compound; symmetry; case; functional; remark; result
Al₂Ga₃N₃Sb₂; R3m, #160; -; rev-vdW-DF2; -; formation energy -0.23 eV/atom
HfTiSi4; Amm2; -; PET-OMat-S (machine-learned potential); -; cell volume per atom 15.4 Å^3/atom
Pb₃Si₃N₈; P6̄, #174; -; PET-OMat-S (machine-learned potential); without LO-TO splitting; top zone-centre optical mode 867 cm-1
Pb₂HfSnO₆; I4/m, #87; -; DFT (PBE); -; "density 9.551 g/cm^3; ⟨dNN⟩ 2.202 angstrom; unit-cell edge length a 5.803 angstrom; lattice parameter c 8.340 angstrom; average Pb-site bond length (8 nearest neighbors) 2.786 angstrom"
CdPbO2; -; sheet, -2% biaxial strain in its plane; PBE+D3; -; "reciprocal of the direction-averaged inverse hole effective mass 0.655 m_e; strain energy 6.462 meV atom⁻¹; mean in-plane stress (σxx + σyy)/2 (negative in compression) -1.178 N/m"
TaWMoN₃; R3, #146; -1.5% biaxial strain parallel to (0001); optB88-vdW; -; "DOS within ~0.2 eV of EF 0.494 states/eV per atom; strain energy 10.29 meV atom⁻¹; average in-plane stress (σxx + σyy)/2 (tensile > 0) -10.72 GPa"
AlB2-type NbB₂; -; -; DFT (LDA); -; cell volume per atom 9.1 Å^3/atom
SbVS₄; P6₃/mmc, #194; spins antiparallel between neighbouring (0001) planes; PBE+D3(BJ); -; "DOS within ~0.4 eV of EF 0.577 states/eV per atom; largest on-site spin moment 1.011 μ_B; energy relative to the ferromagnetically initialized configuration 2.01 meV per V atom"